compound	case	method	remark	average distance from Si to its nearest neighbors [Å]	Si off-center displacement [Å]	average first-shell distance around the replaced atom in the undoped lattice [Å]
F-43m GaSb host with silicon incorporated at 1.56% of the antimony lattice positions (2.7×10²⁰ cm⁻³)	dopants: neutral and periodic, lattice: undoped r2SCAN+rVV10, site symmetry: -43m	r2SCAN	not checked against measurements	2.420	0.00	2.643